First-principles data

When Sc3RhN (space group Cmcm, orthorhombic) is calculated with r2SCAN, the DOS at the Fermi level is 0.40 per eV per atom and the γ_band is 4.75 mJ/(mol K²).
When Ca3Cu6Si2 (space group Im-3m) is calculated with r2SCAN, the DOS at the Fermi level is 0.35 per eV per atom and the γ_band is 9.0 mJ/(mol K²).
We ran r2SCAN on La4FeGe (space group P-1) and found that its DOS at the Fermi level is 0.81 per eV per atom and its γ_band is 11.40 mJ/(mol K²).
We ran r2SCAN+rVV10 on Ba3SrS (space group Pm-3m, cubic) and found that its DOS at the Fermi level is 1.15 per eV per atom and its γ_band is 13.55 mJ/(mol K²).
We ran r2SCAN+rVV10 on PrSbTe (space group P4/nmm, tetragonal) (remark: 4f levels left out) and found that its DOS at the Fermi level is 0.21 per eV per atom and its γ_band is 1.47 mJ/(mol K²).
When Ba6PtAs2 (space group C2/m, monoclinic) is calculated with r2SCAN+rVV10, the DOS at the Fermi level is 0.29 per eV per atom and the γ_band is 6.21 mJ/(mol K²).
When Ca3Ge (space group P21/m) is calculated with r2SCAN, the DOS at the Fermi level is 0.06 per eV per atom and the γ_band is 0.60 mJ/(mol K²).
When Ba8As5 (space group C2/m, monoclinic) is calculated with r2SCAN+rVV10, the DOS at the Fermi level is 0.19 per eV per atom and the γ_band is 5.9 mJ/(mol K²).
When Sr8Au2P (space group P-1) is calculated with r2SCAN, the DOS at the Fermi level is 0.54 per eV per atom and the γ_band is 14.0 mJ/(mol K²).
We ran r2SCAN on Sr5Zn3 (space group P4/mmm, tetragonal) and found that its DOS at the Fermi level is 0.64 per eV per atom and its γ_band is 12.00 mJ/(mol K²).
When GdScGe (space group I4/mmm, tetragonal) is calculated with PBEsol, the majority-spin density of states at the Fermi level is 0.47 per eV per atom, the majority-spin electron–phonon coupling constant λ is 0.50, the spin-resolved λtr for the majority channel is 0.57 and the Fermi-level DOS of minority-spin electrons is 0.27 per eV per atom.
When La5AlGe2 (space group I4/mcm, tetragonal) is calculated with r2SCAN, the DOS at the Fermi level is 0.88 per eV per atom and the γ_band is 16.48 mJ/(mol K²).
We ran r2SCAN+rVV10 on CaFeSi (space group Cmme, orthorhombic) and found that its DOS at the Fermi level is 0.10 per eV per atom and its γ_band is 0.69 mJ/(mol K²).
When La4RhAu (space group P4/mcc, tetragonal) is calculated with r2SCAN, the DOS at the Fermi level is 0.91 per eV per atom and the γ_band is 12.78 mJ/(mol K²).